Simulation summary

Crystal, Theory, Shortest bond from adsorbate C to surface Ru [Å], Shortest bond from adsorbate N to surface Ru [Å], Longest C-N bond length within the adsorbate [Å], C-C bond length within the adsorbate [Å], Longest C-H bond length within the adsorbate [Å]
CH3CNC adsorbed on Ru(0001), rev-vdW-DF2, 1.99, 2.21, 1.39, 1.51, 1.12